At the DFT (PBEsol) level, the barium magnesium fluoride Ba2MgF6 (I4/mmm) ((001) biaxial strain, ε = +0.75%) shows an ε(0) of 17.4.

According to DFT (PBEsol), KNaHfF6 (P312) has an ε(0) of 5.2.

At the r2SCAN meta-GGA level, K2CdGeSe4 (I-42m) shows an ε(0) of 8.8.

According to r2SCAN meta-GGA, zinc sulfide (P3m1) ((11-20) biaxial strain, ε = -2%) has an ε(0) of 8.3. As measured, unstrained ZnS (ZnS type) has a static permittivity of 8.3.

According to DFT (PBEsol), ZnTe (F-43m) (+3% shear strain between [001] and [110]) (remark: doubtful) has an ε(0) of 11.4. Experimentally, unstrained ZnTe (zincblende, F-43m) has a static permittivity of 10.1 (single crystal, clamped).

According to DFT (PBEsol), the magnesium zinc oxide Mg2ZnO3 (Cc) has an ε(0) of 7.0.

According to DFT (PBEsol), CdIn2GeO6 (R-3) (remark: doubtful) has an ε(0) of 15.0.

According to DFT (PBEsol), silver aluminum sulfide (P63/mmc) has an ε(0) of 10.2.

At the DFT (PBEsol) level, SrBeSbH (P3m1) shows an ε(0) of 14.0.

According to DFT (PBEsol), BaAlSiN3 (P21) has an ε(0) of 13.9.

At the r2SCAN meta-GGA level, SrAg2PbCl6 (R-3) (at 4.5 GPa) shows an ε(0) of 9.2.

According to r²SCAN+D3(BJ), LaZrNO2 (I212121) has an ε(0) of 46.0.

At the DFT (PBEsol) level, cesium tetrabromopalladate(II) (I4/mmm) (constrained to the Rb2PdBr4 lattice) shows an ε(0) of 4.8.

At the DFT (PBEsol) level, MgLi2SiSe4 (Pmn21) shows an ε(0) of 7.4.

According to r2SCAN meta-GGA, the rubidium gold silver selenide Rb2AuAgSe2 (C2/m) has an ε(0) of 7.6.

According to r²SCAN+D3(BJ)-ATM, Li2AgAuS2 (C2/m) has an ε(0) of 9.0.